First-principles data

[MACE-MPA-0 (machine-learned potential)] HfZr2TiO8 [C222]: ΔH_mix relative to HfTi3O8 (C222) and HfZr3O8 (C222) = 15.52 meV per atom